Simulation summary

Calculations on Sb replacing C (Sb_C) in AcCN2F [P2_1/m, No. 11] (sublattice concentration 1/6) with LDA (remark: doubtful: it includes the strain energy of another functional's geometry) yield a ΔE_sub of 4.7 eV.